DFT results

Crystal  Case  Theory  Remark  Out-of-plane electronic polarizability per area over ε0 (slope of the potential step against the field) [Å]
4-layer stack of H-MoTe2 in AbA BcB CaC AbA stacking  notation starts at the bottom, capitals mark anions, subject to a perpendicular field D/ε0, positive when directed upward, structure kept fixed  LDA  not checked against measurements  25.34
a 4-layer stack of WSe2 in AbA BcB CaC AbA stacking  sites lettered from the bottom, anions in capitals, in an applied vertical field D/ε0, positive upward, atoms held fixed  rev-vdW-DF2  not checked against measurements  22.71
AbA BcB-stacked Janus bilayer MoSSe (Se-Mo-S/S-Mo-Se)  notation starts at the bottom, capitals mark anions, subject to a perpendicular field D/ε0, positive when directed upward, structure kept fixed  rev-vdW-DF2  not checked against measurements  10.93
a 3-layer stack of WS2 in AbA CaC AbA stacking  sites lettered from the bottom, anions in capitals, in an applied vertical field D/ε0, positive upward, atoms held fixed  rev-vdW-DF2  not checked against measurements  15.59
α-In₂Se₃-type In₂S₃ bilayer with AcBbA BcCaB stacking and the fourfold-coordinated cations of both layers next to the interface  notation starts at the bottom, capitals mark anions, subject to a perpendicular field D/ε0, positive when directed upward, structure kept fixed  rev-vdW-DF2  not checked against measurements  15.83
two-layer GaSe in parallel orientation (lower layer AbbA, upper layer BccB)  notation starts at the bottom, capitals mark anions, subject to a perpendicular field D/ε0, positive when directed upward, structure kept fixed  r²SCAN+rVV10  not checked against measurements  13.31
an antiparallel bilayer of SnSe2 in AbC AcB stacking  sites lettered from the bottom, anions in capitals, in an applied vertical field D/ε0, positive upward, atoms held fixed  r²SCAN+rVV10  not checked against measurements  10.64
a 4-layer stack of BN in Ab Bc Ca Ab stacking  sites lettered from the bottom, anions in capitals, in an applied vertical field D/ε0, positive upward, atoms held fixed  LDA  not checked against measurements  8.33
MoSe₂ (4 ML, layer sequence AbA BcB AbA BcB)  notation starts at the bottom, capitals mark anions, subject to a perpendicular field D/ε0, positive when directed upward, structure kept fixed  LDA  not checked against measurements  22.60
rhombohedral-stacked MoS₂ bilayer in the AbA BcB configuration  notation starts at the bottom, capitals mark anions, subject to a perpendicular field D/ε0, positive when directed upward, structure kept fixed  rev-vdW-DF2  not checked against measurements  10.43
two-layer InSe in parallel orientation (lower layer AbbA, upper layer BccB)  notation starts at the bottom, capitals mark anions, subject to a perpendicular field D/ε0, positive when directed upward, structure kept fixed  HSE06 on r²SCAN+rVV10 geometries  not checked against measurements  14.27
α-In2Se3-type monolayer of Ga2Se3 in its polar form  the polar form is taken with its fourfold metal below and sixfold above, in an applied vertical field D/ε0, positive upward, atoms held fixed  PBEsol  not checked against measurements  8.19
an antiparallel bilayer of MoSe2 on WSe2 in AbA CbC stacking  sites lettered from the bottom, anions in capitals, strained to a common lattice, in an applied vertical field D/ε0, positive upward, atoms held fixed  LDA  not checked against measurements  11.27